Simulation summary

Q: What does r²SCAN+rVV10 give for a single Cu adatom on Cu(100) with Ru in a quarter of its top layer (remark: this method missed its lab check on metal adatoms; the slab's magnetism may be an artefact; the added element's arrangement is assumed)?
A: The E$_{ad}$, free-atom reference (negative for exothermic adsorption) is -3.611 eV.

Task: estimate the DFT (PBEsol) result for a single copper adatom on Mo(110) whose surface layer is a quarter Mn (remark: the same calculation in r2SCAN+rVV10 missed its lab check on metal adatoms; the added element's arrangement is assumed).
Answer: E$_{ad}$, free-atom reference (negative for exothermic adsorption) -3.813 eV

Q: What does DFT (PBEsol) give for an isolated Ru adatom on Ru(0001) biaxially compressed by 1.5% (remark: the same calculation in r2SCAN+rVV10 missed its lab check on metal adatoms; functionals disagree on its spin)?
A: The E$_{ad}$, free-atom reference (negative for exothermic adsorption) is -6.115 eV.

Q: What does DFT (PBEsol) give for a single ruthenium adatom on W(110) whose surface layer is a quarter Pd (remark: the same calculation in r2SCAN+rVV10 missed its lab check on metal adatoms; the added element's arrangement is assumed)?
A: The E$_{ad}$, free-atom reference (negative for exothermic adsorption) is -7.487 eV.